Task: estimate the optB88-vdW//rev-vdW-DF2 result for Ta(CH$_3$O)$_3$(NH)_ad + H_ad → Ta(CH$_3$O)$_2$(NH)_ad + CH$_3$OH_ad on TaN(10$\bar{1}$1) (ε phase, N-terminated) (remark: this method puts whole depositions too far uphill).
Answer: reaction energy E$_{rxn}$, non-interacting separate adsorbates 0.92 eV

Q: What does ωB97M-V/SMD//B3LYP-D4 with 12 explicit outer waters plus a DLPNO-CCSD(T) correction found without them give for the acid dissociation [Sn(C$_2$H$_4$NO$_2$)(OH)$_3$(H$_2$O)] ⇌ [Sn(C$_2$H$_4$NO$_2$)(OH)$_4$]⁻ + H⁺ in water (ligand, in any protonation state: glycinate) (remark: the same calculation in ωB97M-V/SMD missed its lab check; the method's mean absolute error on like measurements is 1.9 log units)?
A: The dissociation constant (pKa, 25 °C) is 4.4.

Q: What does HSE06 on r²SCAN geometries give for an O atom (bonded to 1 In and 2 Ga; 3.17 Å from the defect) at interstitial H (charge +1; as a hydroxyl; nearest metals Ga at 2.3 Å, Ga at 2.5 Å, In at 2.8 Å, Ga at 2.8 Å and In at 3.3 Å) in amorphous In-Ga oxide (In:Ga = 1:5) (remark: such values missed their lab check; a learned potential made the glass; includes a lasting rearrangement of the glass)?
A: The C_Q(¹⁷O) is 6.37 MHz.

Task: estimate the r²SCAN+rVV10 result for the reaction O-GaEt2* + OH → O-GaEt(OH)* + Et (ligand's substitution by a radical; following O-H* + GaEt3 → O-GaEt2* + C2H6; the grafted Ga is bonded to one O and one OH of the surface) on hydroxyl-terminated β-Ga$_2$O$_3$(010), 5.8 terminal OH and 5.8 bridging OH per nm² (periodic surface cell, 1.37 nm²) (remark: not checked against measurements; no saddle was found).
Answer: ΔE‡ (from the start of the path) 0.00 eV

Q: What does r2SCAN give for Sc on Al's site next to Si on Al's site in wurtzite AlN (P63mc) (in its lowest form at each charge) (remark: not checked against measurements)?
A: The lowest eigenvalue of the elastic dipole tensor in charge state 0 (positive for lattice expansion) is 6.2 eV, the intermediate eigenvalue of the elastic dipole tensor in charge state 0 (positive for lattice expansion) is 7.3 eV and the largest principal value of the elastic dipole tensor in charge state 0 (positive for lattice expansion) is 9.4 eV.

Task: estimate the r2SCAN result for an O atom (bonded to 2 In and 1 Ga; 2.61 Å from the defect) at interstitial H (charge -1; as H on metal; nearest metals In at 1.8 Å, Zn at 2.2 Å, In at 2.8 Å, In at 3.2 Å and In at 3.2 Å) in amorphous In-Ga-Zn oxide (In:Ga:Zn = 10:1:1) (remark: not checked against measurements; a learned potential made the glass; usually not the lowest form at this charge; includes a lasting rearrangement of the glass; without the cell's charged background, about 0.2 eV higher per unit of positive charge; with the core hole its sign may differ).
Answer: initial-state oxygen 1s core-electron binding energy minus its mean value in the film without defects -0.47 eV and ΔE$_B$(O 1s, initial state) with respect to the same site in the defect-free cell -0.36 eV

Q: What does ωB97X-D3(BJ) give for the protonolysis reaction HfH$_3$(CH$_3$O)(g) + H$_2$(g) → HfH$_4$(g) + CH$_3$OH(g)?
A: The R_Hf–O (reacting bond in reactant 1) is 1.88 Å, the Mayer bond order in reactant 1 of the Hf–O bond involved in the reaction is 1.14, the atomic charge of Hf in the first reactant from Hirshfeld population analysis is 0.73 e, the length of the reacting H–H bond in the second reactant is 0.76 Å and the H–H Mayer BO (reacting bond of reactant 2) is 1.00.

Task: estimate the PBE0-D3(BJ)/SMD//B3LYP-D4 with 12 explicit outer waters result for the acid dissociation [Pd(C$_3$H$_3$O$_4$)(H$_2$O)$_3$]⁺(aq) ⇌ [Pd(C$_3$H$_2$O$_4$)(H$_2$O)$_2$](aq) + H$_2$O + H⁺(aq) (ligand, in any protonation state: malonate) (remark: the same calculation in ωB97M-V/SMD missed its lab check; the method's mean absolute error on like measurements is 2.2 log units).
Answer: dissociation constant (pKa, 25 °C) -1.2

Task: estimate the r²SCAN+rVV10 result for the reaction SiH2Cl2 → SiH2Cl* + Cl* (dissociative adsorption) on bare Re(0001) facet (periodic surface cell, 1.05 nm²).
Answer: ZPE contribution to the surface reaction barrier E$_a$, referenced to the adsorbed reactant -0.02 eV, zero-point vibrational contribution to the energy of the activated complex, relative to the separated reactants -0.06 eV, zero-point vibrational energy (ZPVE) correction to the adsorption energy of the reactant before it reacts -0.04 eV and zero-point vibrational energy (ZPVE) correction to the reaction energy of the product relative to the separated reactants -0.04 eV

Q: What does optB88-vdW//rev-vdW-DF2 give for the reaction Mo(CH2CHCH2)Cp(CO)2* → Mo(CH2CHCH2)Cp(CO)* + CO* on Mo(321) precovered with 10.8 O per nm² (cell cross-section 1.67 nm^2) (remark: the same calculation in rev-vdW-DF2 missed its lab check on clean surfaces' barriers; an adsorbed state may be short-lived; it may split as it lands; the barrier may be far too high, as the path may not begin at the reactant's lowest pose; the saddle has no imaginary mode on a rigid slab)?
A: The activation energy from the adsorbed reactant is 1.70 eV.

Task: estimate the optB88-vdW//rev-vdW-DF2 result for the conversion of adsorbed CH$_3$CH$_2$I to adsorbed C$_2$H$_5$ plus adsorbed iodine on Ru(0001) covered beforehand by 1.3 DMPD per nm² (1.59 nm² cell, dmpd: 2,4-dimethylpentadienyl) (remark: the same calculation in rev-vdW-DF2 missed its lab check on clean surfaces' barriers; the clean surface's cell may differ in width; further bonds break past the saddle).
Answer: ΔΔE_TS (covered − clean, each vs. gas phase) 0.17 eV

Task: estimate the HSE06 on r²SCAN geometries result for an O atom (of a hydroxyl; neighbours In at 2.18 Å (which has 5 O), In at 2.26 Å (6 O), In at 2.26 Å (6 O); H at 1.032 Å; 1.03 Å from the defect) at interstitial H (charge +1; as a hydroxyl; nearest metals In at 2.4 Å, Zn at 2.5 Å, In at 2.6 Å, In at 2.7 Å and In at 3.0 Å) in amorphous In-Ga-Zn-O (In:Ga:Zn = 5:1:6) (remark: such values missed their lab check; a learned potential made the glass).
Answer: C_Q(¹⁷O) 4.45 MHz and electric-field-gradient (EFG) asymmetry η 0.40

Task: estimate the RPBE-D3//r²SCAN+rVV10 result for acetylacetone (enol) adsorbed on GaN(0001), with H on three in four of the top Ga atoms (adsorbed without dissociation, 0.95/nm²) (remark: not checked against measurements; the slab has an unscreened polarization field; at best metastable, as a reacted form is lower in r2SCAN+rVV10; a bond of the surface opens).
Answer: adsorption energy E$_{ads}$ (negative = exothermic) -1.28 eV

Task: estimate the RPBE on r²SCAN geometries result for Hf diffusion by exchange with a vacancy in ScAl (Pm$\bar{3}$m) (occupying the Sc lattice site, associated with a missing Sc atom) (remark: the same calculation in r2SCAN missed its lab check; the whole cell distorts, so it may depend on the cell's size).
Answer: extrinsic diffusion activation energy (fixed vacancy concentration) 1.43 eV

Q: What does LAK on r²SCAN geometries give for an O atom (bonded to 3 In and 1 Ga at 1.82 to 2.35 Å) in amorphous ternary oxide containing indium and gallium in a mole ratio of 3 to 1 (quenched, defect-free, sample ID 5) (remark: such values missed their lab check; a learned potential made the glass)?
A: The C_Q(¹⁷O) is -2.78 MHz.

Task: estimate the DD-r²SCAN result for the Sc$_{\mathrm{Si}}$–Sc$_{\mathrm{Si}}$ center in 4H-silicon carbide (kk configuration on Si sites, total magnetic moment 0 μ_B for q = 0 and 1 μ_B for q = -1, metastable configuration for q = -1) (remark: the spin is unsure; may be a broken-symmetry spin state; such values missed their lab check).
Answer: Franck–Condon energy E$_{FC}$ in final charge state 0, from the ground-state geometry of initial charge state -1 0.37 eV, HR factor, q = 0, starting at the q = -1 geometry 6.6, ħω_eff, charge state q = 0, along the 0/-1 configuration coordinate 48 meV, Franck–Condon energy E$_{FC}$ in final charge state -1, from the ground-state geometry of initial charge state 0 0.46 eV, HR factor, q = -1, starting at the q = 0 geometry 8.0 and ħω_eff, charge state q = -1, along the 0/-1 configuration coordinate 51 meV